First-principles data

At the r2SCAN level, TlMgO6I (#149) shows an electron effective mass m* of 0.23 mₑ. According to PET-OMat-S (machine-learned potential), Ga2Ni12MoV (#139) has a compression modulus of 194 GPa.